Computed values

## β-Si3N4(0001) with NH2 and NH coverages of 6.0 and 6.0 nm⁻², band of the symmetric C-H stretch of CH3 bonded to O (one mode per cell) at the reacting site after the step N-H* + Hf(MeCp)2Me(OMe) → N-Hf(MeCp)2(OMe)* + CH4, cell covering 1.5 square nanometres
rev-vdW-DF2 results
remark: such values missed their lab check in r2SCAN+rVV10; the product may have lower forms
harmonic vibrational wavenumber ν̃: 2873 cm^-1

## a-SiO2 (4.1 OH/nm²), band of the bend of OH bonded to Si (mixed with the Si-O stretch of OH bonded to Si; motion of the slab's own bonds; the higher in wavenumber of 2 such; one mode per cell) at the reacting site before the step O-H* + SiPh(OMe)3 → O-SiPh(OMe)2* + MeOH, cell covering 1.5 square nanometres
r2SCAN+rVV10 results
remark: such values missed their lab check in r2SCAN+rVV10; one small patch, and a learned potential made the glass; less sure, as it couples to atoms that were held
harmonic vibrational wavenumber ν̃: 868 cm^-1